formula & space group & functional & result \\
\hline
C13H14N2O3S & P-1 & r²SCAN+rVV10 & avg. Bader vol. (C) 9.3 Å³; avg. Bader vol. (H) 5.7 Å³; avg. Bader vol. (O) 16.4 Å³; avg. Bader vol. (N) 13.2 Å³; avg. Bader vol. (S) 30.4 Å³ \\
Yb$_4$Ge$_3$O$_9$F$_6$ & Cmcm, orthorhombic & r²SCAN & avg. Bader vol. (Yb) 11.9 Å³; avg. Bader vol. (Ge) 7.1 Å³; avg. Bader vol. (O) 13.6 Å³; avg. Bader vol. (F) 14.1 Å³ \\
Tl$_2$RbCsCl$_8$ & I-4, tetragonal & r²SCAN+rVV10 & avg. Bader vol. (Cs) 36.4 Å³; avg. Bader vol. (Rb) 27.8 Å³; avg. Bader vol. (Tl) 20.8 Å³; avg. Bader vol. (Cl) 34.5 Å³ \\
Np$_2$AgNa$_3$Te$_6$ & C2/m, monoclinic & r²SCAN+rVV10 & avg. Bader vol. (Na) 10.1 Å³; avg. Bader vol. (Ag) 21.9 Å³; avg. Bader vol. (Np) 22.1 Å³; avg. Bader vol. (Te) 45.6 Å³ \\
CeIrSn & P-62m & r²SCAN & avg. Bader vol. (Ce) 19.5 Å³; avg. Bader vol. (Ir) 25.0 Å³; avg. Bader vol. (Sn) 21.0 Å³ \\
Sc2MgPd4In & P4/mmm & r²SCAN & avg. Bader vol. (Sc) 10.5 Å³; avg. Bader vol. (Mg) 5.7 Å³; avg. Bader vol. (Pd) 23.2 Å³; avg. Bader vol. (In) 17.7 Å³ \\
Nb$_2$ZrSi$_2$ & P4/mbm, tetragonal & r²SCAN & avg. Bader vol. (Zr) 14.8 Å³; avg. Bader vol. (Nb) 16.3 Å³; avg. Bader vol. (Si) 18.0 Å³ \\
Bi$_3$AsS$_3$ & P2$_1$/m, monoclinic & r²SCAN+rVV10 & avg. Bader vol. (Bi) 24.0 Å³; avg. Bader vol. (As) 27.5 Å³; avg. Bader vol. (S) 29.8 Å³ \\
Bi$_5$Sr$_8$S & I-4, tetragonal & r²SCAN+rVV10 & avg. Bader vol. (Sr) 21.9 Å³; avg. Bader vol. (Bi) 55.9 Å³; avg. Bader vol. (S) 41.1 Å³ \\
CaFeNiAs2 & I-4m2 & r²SCAN & avg. Bader vol. (Ca) 13.9 Å³; avg. Bader vol. (Fe) 12.6 Å³; avg. Bader vol. (Ni) 13.6 Å³; avg. Bader vol. (As) 23.4 Å³ \\
ZnPdRhZr & F-43m, cubic & r²SCAN & avg. Bader vol. (Zr) 12.6 Å³; avg. Bader vol. (Rh) 19.5 Å³; avg. Bader vol. (Pd) 18.5 Å³; avg. Bader vol. (Zn) 12.8 Å³ \\
Cs2KNpCl6 & R-3m & r²SCAN+U & avg. Bader vol. (Cs) 44.7 Å³; avg. Bader vol. (K) 19.6 Å³; avg. Bader vol. (Np) 20.6 Å³; avg. Bader vol. (Cl) 38.8 Å³ \\